{"formula": "Mo3Al", "sg": "Fm-3m", "xc": "PET-OMat-S (machine-learned potential)", "K0 [GPa]": 213}
{"formula": "rhombohedral Hf-Mo compound Hf4Mo3", "sg": "R-3m, no. 166", "xc": "DFT (PBEsol)", "K0 [GPa]": 152}
{"formula": "B2 PdCu", "sg": "Pm-3m, no. 221", "xc": "r2SCAN meta-GGA", "K0 [GPa]": 173}
{"formula": "tetragonal uranium palladium silicide UPd2Si2", "sg": "I4/mmm, no. 139", "xc": "DFT (PBEsol)", "K0 [GPa]": 164}